Computed values

- DyLuS3(100) surface (Pnma): DFT-r2SCAN surface energy γ 0.69 J/m²
- CsN3 (caesium azide) (C2/m), (201)-oriented surface: r2SCAN+rVV10 surface energy γ 0.27 J/m²
- TaReO6(01-15) surface (R3): r2SCAN+rVV10 surface energy γ 1.06 J/m²
- AcAlF6(11-20) surface (R-3): r2SCAN+rVV10 surface energy γ 0.68 J/m²
- Y2Hf5Be12(0001) surface (R-3m): DFT-r2SCAN surface energy γ 0.76 J/m²
- BaBeSi(10-12) surface (P63/mmc): DFT-PBE surface energy γ 0.63 J/m²
- BaAg2(11-22) surface (P6/mmm): DFT-r2SCAN surface energy γ 0.57 J/m²
- Hf4RuHg(001) surface (P4/mmm): r2SCAN+rVV10 surface energy γ 1.77 J/m²